{"formula": "I-covered Nb(110) at a coverage of 6.5 I atoms/nm², starting from the clean surface", "case": "0.92 nm² cell", "xc": "r2SCAN+rVV10", "remark": "this method missed its lab check on level shifts", "work function [eV]": 3.86, "change in work function from the unmodified surface [eV]": -0.83}
{"formula": "hafnium mononitride (HfN)", "sg": "Fm-3m, No. 225", "case": "freestanding 1.35 nm (100) film, 6 atomic layers", "xc": "PBEsol on rescaled r2SCAN geometries", "remark": "this method missed its lab check on elements' work functions", "work function [eV]": 2.32}
{"formula": "molybdenum phosphide (MoP)", "sg": "P-6m2, No. 187", "case": "freestanding 0.65 nm (11-20) film, 4 atomic layers, with 5.6 F atoms/nm² adsorbed in an ordered layer on the top face", "xc": "RPBE on rescaled r2SCAN geometries", "remark": "this method missed its lab check on elements' work functions", "work function (mean of the top and bottom faces) [eV]": 5.20}
{"formula": "initially bare Ag(100), after adsorbing 6.0 F per nm²", "case": "1.33 nm² cell", "xc": "r2SCAN+rVV10", "remark": "this method missed its lab check on level shifts", "work function [eV]": 5.97, "change in work function from the unmodified surface [eV]": 1.69}
{"formula": "C2H4 overlayer on Ir(100)", "case": "1.19 nm² cell", "xc": "rev-vdW-DF2", "work function (5.9 per nm²) [eV]": 4.43, "mean Bader charge per adsorbate (5.9 per nm²) [e]": -0.19, "work function (6.7 per nm²) [eV]": 4.43, "mean Bader charge per adsorbate (6.7 per nm²) [e]": -0.20}
{"formula": "osmium monosilicide (OsSi)", "sg": "Pm-3m, No. 221", "case": "freestanding 1.87 nm (110) film, 9 atomic layers", "xc": "RPBE on rescaled r2SCAN geometries", "remark": "this method missed its lab check on elements' work functions", "work function [eV]": 4.91}
{"formula": "ZrN(100) slab, initially bare, with F surface coverage of 28.6 atoms per square nanometre", "case": "0.84 nm² cell", "xc": "rev-vdW-DF2//r2SCAN+rVV10", "remark": "a rebuilt layer, which a real surface needn't reach; its electronic state is in doubt; the slab may be too thin", "work function [eV]": 5.82, "change in work function from the unmodified surface [eV]": 3.10}
{"formula": "PtAl", "sg": "P213", "case": "free-standing 0.73 nm thick (100) film, 6 atomic layers, both faces Al/Pt-terminated and cut 0.92 Å above the next Al/Pt layer, with 4.2 N atoms/nm² adsorbed in an ordered layer on the top face", "xc": "PBEsol on rescaled r2SCAN geometries", "remark": "this method missed its lab check on elements' work functions", "work function (mean of the top and bottom faces) [eV]": 5.04}
{"formula": "ruthenium metal (Ru)", "sg": "P63/mmc, No. 194", "case": "freestanding 2.99 nm (0001) film, 14 atomic layers, with 7.9 H atoms/nm² adsorbed in an ordered layer on the top face", "xc": "RPBE on rescaled r2SCAN geometries", "remark": "this method missed its lab check on elements' work functions", "work function (mean of the top and bottom faces) [eV]": 4.86}
{"formula": "hafnium disilicide (HfSi2)", "sg": "Cmcm, No. 63", "case": "freestanding NW (wire axis ∥ [100], D = 0.47 nm), 4 atoms per repeat, as HfSi3", "xc": "r2SCAN", "remark": "this method missed its lab check on elements' work functions; magnetic here, unlike the bulk, perhaps spuriously", "work function [eV]": 4.43}
{"formula": "N-covered Rh(100) at a coverage of 10.5 N atoms/nm², starting from the clean surface", "case": "1.15 nm² cell", "xc": "rev-vdW-DF2//r2SCAN+rVV10", "remark": "a rebuilt layer, which a real surface needn't reach; r2SCAN+rVV10 missed its lab check on level shifts; r2SCAN+rVV10's magnetism here may be an artefact", "work function [eV]": 5.70, "change in work function from the unmodified surface [eV]": 0.32}
{"formula": "adsorbed layer of C2H5 on Al-terminated NiAl(100)", "case": "1.0 nm² cell", "xc": "rev-vdW-DF2", "work function (8.0 per nm²) [eV]": 3.94, "mean Bader charge per adsorbate (8.0 per nm²) [e]": -0.72, "work function (9.0 per nm²) [eV]": 4.00, "mean Bader charge per adsorbate (9.0 per nm²) [e]": -0.71}
{"formula": "tantalum mononitride (TaN)", "sg": "Fm-3m, No. 225", "case": "freestanding 1.1 nm (100) film, 5 atomic layers", "xc": "PBEsol on rescaled r2SCAN geometries", "remark": "this method missed its lab check on elements' work functions", "work function [eV]": 3.05}